Calculated properties

We ran r2SCAN on an O atom (bonded to 2 In and 1 Ga; to 1 In and 2 Ga without the defect; 2.62 Å from the defect) at interstitial H (charge +1; as a hydroxyl; nearest metals In at 2.5 Å, In at 2.6 Å, In at 2.7 Å, Ga at 2.8 Å and Ga at 2.8 Å) in indium gallium oxide (amorphous, 1 In per 1 Ga) (remark: such values missed their lab check; a learned potential made the glass; includes a lasting rearrangement of the glass) and found that its quadrupole coupling C_Q of ¹⁷O is 5.20 MHz and its field-gradient asymmetry η is 0.40.
We ran r2SCAN+rVV10 on a gain peak (mostly the antisymmetric C-H stretch of CH3 bonded to O) in the infrared difference spectrum (after less before, reacting groups only, field normal to the surface, 20 cm-1 line width) of the step O-H* + Si(nPr)(OMe)3 → O-Si(OMe)3* + C3H8 on hydroxylated α-cristobalite SiO2(101) (single silanols, 4.9 OH/nm²) (1.6 nm² per periodic cell) (remark: such values missed their lab check in r2SCAN+rVV10; the product may have lower forms) and found that its harmonic wavenumber is 3110 cm-1.
We ran HSE06 on near-interface As vacancy in Al2O3/In0.5Ga0.5As(110) (9.1 Å into the In0.5Ga0.5As from interface 2, the lower (110) face of In0.5Ga0.5As against Al2O3, site bonded to 2 Ga + 2 In) (remark: one site in one model; one charge is only metastable; this method missed its lab check) and found that its transition level above valence band of amorphous Al2O3 (+2/+1) is 2.83 eV, its transition level below conduction band of amorphous Al2O3 (+2/+1) is 2.61 eV, its transition level above valence band of In0.5Ga0.5As (+1/0) is 0.81 eV, its transition level below conduction band of In0.5Ga0.5As (+1/0) is -0.29 eV, its transition level above valence band of amorphous Al2O3 (+1/0) is 4.18 eV and its transition level below conduction band of amorphous Al2O3 (+1/0) is 1.26 eV.
When a near-interfacial dangling bond on a C atom that replaces a top-layer Si and bonds to three other C atoms in SiO2-covered polar-face 4H-SiC (model 4) (0.9 Å into the 4H-SiC from interface 1, the Si face, (0001), of 4H-SiC against SiO2, total charge -1, reaction: C-H → bare C + H in a nearby bond) is calculated with r2SCAN (remark: one path at one site in one model; the bonds that change differ from those named; the same calculation in HSE06 missed its lab check), the energy of the transition state relative to the neutral passivated site alone and an electron at the conduction edge of 4H-SiC is 4.89 eV.
When Mo incorporated on the Si sublattice where Si-terminated CoSi2(111) meets Ru(0001) in a coincidence lattice (one solute per 0.86 nm² of interface, lattice-matched at 7:13 surface cells with a 5.2° twist, mismatch strain of 2% and 2% taken up by Ru) is calculated with PBEsol (remark: not checked against measurements; an idealized interface, with no sites tried inside the Ru), the segregation energy from a substitutional site in bulk CoSi2 (negative if bound) (most stable site) is 0.00 eV.
We ran r2SCAN on Si on N's site with added H near the interface of Si3N4 on the polar faces of GaN (3.9 Å into the GaN from interface 1, the Ga face, (0001), of GaN against Si3N4) (remark: one site in one model; includes a wider rearrangement of the stack; its depth differs with its charge; the same calculation in HSE06 missed its lab check) and found that its transition level above valence band of GaN (+4/+3) is 0.80 eV, its transition level above valence band of GaN (+3/+2) is 1.12 eV, its transition level above valence band of GaN (+2/+1) is 1.68 eV and its transition level above valence band of GaN (+1/0) is 1.94 eV.
When a single W adatom on Cu(111) with 0.25 ML Pb substituted into the top layer is calculated with r2SCAN+rVV10 (remark: the adatom is metastable, as it's lower once it enters or rearranges the surface; functionals disagree on its spin; the added element's arrangement is assumed), the distance to the nearest Cu atom (at its lowest site) is 2.46 Å, the height above the clean surface's outermost atom (at its lowest site) is 0.86 Å, the Bader charge (at its lowest site) is 0.24 e and the magnitude of its Hirshfeld spin moment (at its lowest site) is 1.83 μB.
We ran rev-vdW-DF2//r2SCAN+rVV10 on the reaction HF(g) → HF(surface, split or whole) on HF-adsorbed rutile SnO2(110) (surface density 4.7 HF nm⁻², no preadsorbed species) (1.29 nm² slab cell) (remark: not checked against measurements; sensitive to the slab's thickness) and found that its mean reaction energy (from zero up to this coverage) is -1.78 eV and its mean reaction energy (from 3.1 per nm² up to this coverage) is -1.63 eV.
We ran rev-vdW-DF2 on the reaction CH2C(O)CHCO* → CH2C(CH)O* + CO* on Pt(111) and found that its C-C distance in the transition state (breaking bond) is 2.17 Å, its magnitude of the transition state's imaginary frequency (rigid slab) is 408 cm-1, its net Bader charge on the adsorbate in the transition state is -0.12 e and its zero-point correction to the forward barrier is -0.08 eV.
When the H interstitial paired with interstitial C in diamond (carbon) (N↑ − N↓ equivalent to 1 μB at q = 0 and 0 μB at q = -1) is calculated with HISS (remark: such values missed their lab check), the relaxation energy (charge 0, from the geometry of charge -1) is 0.06 eV, the Huang Rhys factor (charge 0, from the geometry of charge -1) is 0.68, the effective phonon energy (charge 0, along the 0/-1 configuration coordinate) is 95 meV, the relaxation energy (charge -1, from the geometry of charge 0) is 0.06 eV, the Huang Rhys factor (charge -1, from the geometry of charge 0) is 0.67 and the effective phonon energy (charge -1, along the 0/-1 configuration coordinate) is 94 meV.
We ran r2SCAN molecular dynamics on the recoil ejection of Br from the surface of rearranged amorphous InGaZnO4 with OH, then modified by replacing OH with Br (1.7 per nm²) (5.108 eV Br recoil perpendicular to and away from the surface, site 0.85 Å below the outermost atom, 1 Br–Ga surface bond, cell area 1.16 nm², 0 K, one run) (remark: a learned potential made the glass) and found that its magnetic moment within the Br's atomic spheres (at 14.8 fs) is 0.00 μB, its magnetic moment within the Br's atomic spheres (at 31.3 fs) is 0.00 μB, its magnetic moment within the Br's atomic spheres (at 49.3 fs) is 0.00 μB, its magnetic moment within the Br's atomic spheres (at 71.8 fs) is 0.00 μB, its magnetic moment within the Br's atomic spheres (at 98.8 fs) is 0.00 μB and its magnetic moment within the Br's atomic spheres (at 131.8 fs) is 0.37 μB.
When rutile TiO2 with 1 Zn for Ti and 1 interstitial Zn in 8 formula units (lowest arrangement found, stress-free, space group Cm, the ideal rutile cell's axes a ≤ b, single domain at 0 K and fixed strain) is calculated with LDA (remark: the same calculation in r2SCAN+rVV10 missed its lab check; functionals give different forms of the rutile cell; functionals disagree over twofold along one direction; functionals disagree on whether it's polar; the relaxation didn't fully converge; undoped rutile TiO2 comes out much too soft), the lowest principal static permittivity is 81.8, the middle principal static permittivity is 108 and the highest principal static permittivity is 125.
We ran PBEsol on volume diffusion of cobalt in rhodium (remark: the same calculation in r2SCAN missed its lab check) and found that its energy of the substitutional Co above the most stable state of Co there is 0.00 eV and its energy of the pair of substitutional Co and a vacancy on Rh sites above the most stable state of Co there is 2.05 eV.
When a single H atom adsorbed on Mg(0001) is calculated with r2SCAN+rVV10 (remark: not checked against measurements), the adsorption energy from the free atom (negative if bound) is -2.466 eV.
We ran HSE06 on an In vacancy near the pseudomorphic In0.5Ga0.5As/InP(001) interface (2.2 Å into the In0.5Ga0.5As from interface 1, at a site bonded to 4 As, Fermi level at the VBM of In0.5Ga0.5As, against tetragonal In) (remark: one site in one model; a broken-symmetry spin state; a hybrid's energy for a metal is a doubtful reference; not checked against measurements) and found that its formation energy (charge -1) is 3.93 eV.
We ran LDA on layered hexagonal phase of ZnO containing sodium at 8.33% and indium at 8.33% of the cation sites, constrained to stay flat (relaxed lattice parameters and positions (zero stress), one Zn40Na4In4O48 SQS, no configurational averaging) (remark: the same calculation in HSE06 missed its lab check) and found that its calculated band gap (counting any defect levels) is 0.66 eV.
When a Mn-for-La substitution in hexagonal lanthanum(III) oxide (charge -1, spin 5/2, about C3v symmetry, nucleus: Mn with 4 O at 2.08 to 2.15 Å, part of the defect and with the most spin) is calculated with PBEsol on HSE06 geometries, the net spin on the atom (in its Voronoi cell) is 4.481 electrons.
When a Cr-for-Ga substitution in monoclinic gallia (charge +3, on the Ga site with 4 O at 1.84 to 1.87 Å, atom: Ga with 6 O at 1.88 to 2.37 Å, 3.6 Å from the defect) is calculated with PBEsol ΔSCF on r2SCAN geometries (remark: such values missed their lab check, which had only other elements), the core-level Ga 2p binding-energy shift (relative to the same site in the perfect crystal) is 1.05 eV and the core-level Ga 2p binding-energy shift (relative to the mean over Ga's sites in the perfect crystal) is 0.99 eV.
When a Hf atom (in a molecule with no bond to the surface; bonded to 4 N) of intact adsorbed Hf(NEtMe)4 on NH2- and NH-covered beta-phase Si3N4(0001) (6.0 and 6.0 per nm², respectively) (adsorbed at an areal density of 0.67/nm²) is calculated with r2SCAN on r2SCAN+rVV10 geometries, the Bader charge of Hf (ground state) is 2.32 e, the Bader charge of Hf (with the core hole, counting its charge) is 2.30 e and the adsorbate's gain of Bader electrons with the core hole (which overstates the charge transfer) is 0.07.
We ran LAK on r2SCAN geometries on an In atom (bonded to 6 O; 3.16 Å from the defect) at interstitial H (charge -1; as H on metal; nearest metals Ga at 1.6 Å, Zn at 1.8 Å, Ga at 3.1 Å, In at 3.2 Å and Ga at 3.3 Å) in amorphous In-Ga-Zn-O (In:Ga:Zn = 1:3:2) (remark: such values missed their lab check, which had only other elements; a learned potential made the glass; usually not the lowest form at this charge) and found that its quadrupole coupling C_Q of ¹¹⁵In is -350 MHz.
We ran HSE06 on an O vacancy paired with a La-for-Al substitution in α-aluminium oxide (R-3c, #167) (N↑ − N↓ equivalent to 1 μB at q = -1 and 0 μB at q = -2) (remark: the spin is unsure; such barriers missed their lab check, and real ones can be far lower) and found that its classical capture barrier from the configuration-coordinate curves (electron capture at charge -1) is 0.19 eV and its Marcus capture barrier (electron capture at charge -1) is 0.19 eV.
We ran HSE06 (relaxed in HSE06) on F_i in a-Ga-Zn-O (Ga:Zn = 1:5) (remark: a learned potential made the glass; not checked against measurements; a lower hop is often missed; one hop doesn't show how mobile it is) and found that its standard deviation over sites of the lowest single-hop barrier (charge -1, F moves to another place) is 0.30 eV.
When an In-for-Ga substitution paired with a B-for-Ga substitution in wurtzite gallium(III) nitride (charge +1, spin 1/2, about C1 symmetry, nucleus: Ga with 4 N at 1.91 to 1.93 Å, 1.93 Å from the atom with the most spin) is calculated with r2SCAN on HSE06 geometries, the quadrupole coupling eQVzz/h of ⁶⁹Ga is 11.4 MHz and the net spin on the atom (in its Voronoi cell) is -0.006 electrons.
When a Ga atom (with a share of the trapped electrons; neighbours O at 1.87, 1.88 and 1.95 Å; nearest metal In at 2.68 Å; 1.64 Å from the defect) at an O vacancy (charge 0; the missing O was bonded to 1 In and 2 Ga; nearest metals Ga at 1.6 Å, In at 1.7 Å, Ga at 2.2 Å, Zn at 2.9 Å and In at 3.1 Å) in amorphous In-Ga-Zn-O (In:Ga:Zn = 2:3:1) is calculated with HSE06 on r2SCAN geometries (remark: such values missed their lab check; a learned potential made the glass), the quadrupole coupling C_Q of ⁷¹Ga is 18.0 MHz and the field-gradient asymmetry η is 0.72.